GGA-PBEsol gives Pd_ad on Pd/Si-terminated Pd2Si(10-10) (Fe2P type) (unreconstructed surface, lowest-energy termination) (remark: the same calculation in r2SCAN missed its lab check on pure metals' adatoms; the crystal distorts easily, so it may depend on the cell) a diffusion barrier E_m along [001] of 0.74 eV and an E_f + E_m, diffusion ∥ [001], stoichiometric, 300 °C of 1.04 eV.
HSE06 on r2SCAN geometries gives an O atom (bonded to 1 In, 1 Ga and 1 Zn; 2.73 Å from the defect) at interstitial H (charge -1; as a hydroxyl; nearest metals Ga at 2.3 Å, Zn at 2.6 Å, Ga at 2.7 Å, Zn at 2.9 Å and Zn at 3.3 Å) in amorphous mixed oxide of indium, gallium and zinc in the atomic proportions 1:3:2 (remark: such values missed their lab check; a learned potential made the glass; metals trap two of the electrons, and in HSE06 such forms are almost never as stable as charge +1) a NQCC C_Q for ¹⁷O of 4.22 MHz.
HSE predicts that oxygen interstitial defect in amorphous In-Ga-Zn oxide of metal composition In:Ga:Zn = 3:1:1 (site optimized at q = 0 to a peroxide unit, with In neighbors 2.26, 2.29 and 2.31 Å from one O and 2.27 and 2.28 Å from the other) (remark: a learned potential made the glass; not checked against measurements, and a related check on crystals missed; a single hole may be bound too weakly; one site in one model) has a U_eff of -0.40 eV.
r2SCAN on r2SCAN+rVV10 geometries predicts that one NO molecule in low-k organosilicate glass (SiCOH) with a 1:3 CH3:Si ratio (Si30C10O55H30 supercell) (remark: not checked against measurements; the glass is a bond-switching model; the search can miss sites where the gas takes an electron or reacts; in some cells the gas only turns or shifts at the saddle, or the top is approximate, as no saddle converged, or the barrier is only a lower bound for its path) has a median activation energy of permeability for 5 model cells (peak of the lowest-barrier path across the glass, gas-phase reference) of 0.48 eV.
HISS gives interstitial H near a-SiO2 on a-InGaZnO4, model 2 (within amorphous SiO2, 0.4 Å off interface 2, attached to 1 O in charge state q = +1, to 1 Zn in charge state q = -1, electron chemical potential at the VBM of a-InGaZnO4, H2 molecules as reference) (remark: one site in one model; the H stays a proton, with its electrons on the stack's own atoms; not checked against measurements) a formation energy of the 0 charge state of 1.49 eV.
scalar-relativistic r2SCAN predicts that an isolated neutral Cu–Sr atom pair (lowest electronic state found, relative to the separated-atom limit) (remark: not checked against measurements) has an interaction energy ΔE_int at 0.25 Å of 11159.2 eV, an interaction energy ΔE_int at 0.3 Å of 7250.6 eV, an interaction energy ΔE_int at 0.35 Å of 4823.8 eV, an interaction energy ΔE_int at 0.4 Å of 3365.0 eV, an interaction energy ΔE_int at 0.45 Å of 2408.4 eV and an interaction energy ΔE_int at 0.5 Å of 1754.7 eV.
r2SCAN+rVV10 predicts that magnesium-doped Hf0.5Zr0.5O2 in the polar Pca2_1 phase, Mg on 3.12% of cation sites with compensating V_O on 1.56% of O sites ((001) growth plane, 0% biaxial strain, disorder represented by a single quasi-random Zr16Hf15MgO63 supercell) (remark: not checked against measurements) has an a-axis lattice constant of 5.241 angstrom, a b-axis lattice parameter of 5.038 angstrom and a c-axis lattice parameter of 5.075 angstrom.
r2SCAN+rVV10//rev-vdW-DF2 predicts that CHCO* dissociation to CHC* + O* on O/Ru(0001) with an initial coverage of 11.8 O atoms/nm² (slab area 1.02 × 10⁻¹⁴ cm² per cell) (remark: not checked against measurements; an adsorbed state may be short-lived) has a surface reaction energy ΔE, each adsorbate in its own cell of 0.57 eV.
ωB97M-V//ωB97X-D3(BJ) predicts that gaseous Si(NH2)(OMe)2 (name: amidodimethoxosilicon) has a Si 3p AO contribution to the excess-electron MO (optimized anion) of 43 %, a Si 3s AO contribution to the excess-electron MO (optimized anion) of 28 %, an O 2p AO contribution to the excess-electron MO (optimized anion) of 10 %, a N 2p AO contribution to the excess-electron MO (optimized anion) of 7 % and an RMS radius of the excess-electron orbital in the relaxed anion of 1.8 angstrom.
ωB97M-V/SMD//B3LYP-D4 with no outer waters predicts that [MoOCl(OH)2(H2O)2](aq) (spin doublet, distorted octahedral coordination) has a Mo charge in Knizia's intrinsic atomic orbital scheme of 1.71 e, a partial charge of the coordinated chlorine atom in the intrinsic atomic orbital basis of -0.57 e, an average H2O ligand charge (IAO) of 0.15 e, an average intrinsic atomic orbital (IAO) charge per OH ligand of -0.44 e, an IAO charge on the oxo ligand of -0.55 e and an intrinsic atomic orbital (IAO) charge of the most positive hydrogen of 0.445 e.
ωB97M-V//r2SCAN+rVV10 predicts that the reaction OH* + MeSO3H → O3SMe* + H2O (surface group's replacement) on hydroxylated monoclinic ZrO2(-111), with 4.5 bridging OH per nm² (1.33 nm² cell) (remark: not checked against measurements) has an energy of adsorption before reaction, with negative values for bound states of -1.24 eV.
r2SCAN+rVV10 gives the band of the bend of CH bonded to two C and Hf (mixed with the C-C stretch of CH bonded to two C and Hf; the 3rd highest in wavenumber of 5 such; 2 modes per cell) at the reacting site before the step O-Hf(C5H5)(NMe2)2* → O-HfH(C5H5)(NMe2)* + MeN=CH2 (earlier: HfCp(NMe2)3 binds at O-H and loses NMe2 as HNMe2) on OH-terminated α-cristobalite SiO2(101) with 4.9 single Si-OH groups per nm² (computational cell 1.6 nm² in area) (remark: not checked against measurements) an integrated IR absorption intensity per cell, polarised along the surface normal of 0.3 km/mol.